Simulation summary

crystal, space group, system, functional, result, experiment
BaTh2W6Si6C3, P4/mmm, -, r2SCAN meta-GGA, crystallographic density D_x 10.35 g/cc; ΔE vs. competing phases 164 meV/atom; cohesive energy (E_coh) 6.49 eV per atom; electronic density of states at the Fermi level N(E_F) 0.54 per eV per atom, -
rock-salt zirconium monocarbide, -, -, r2SCAN meta-GGA, modulus of elasticity in shear 172 GPa; Young's modulus (Y) 413 GPa, "shear modulus 166 GPa (polycrystal, 298 K), Young's modulus 400 GPa (298 K)"
LuGaO3, P63cm, -, r2SCAN meta-GGA, incompressibility 185 GPa, -
CsAg7Bi8F32, P4/mmm, (1 1 0) face, r2SCAN meta-GGA, surface energy per unit area 0.43 J m⁻², -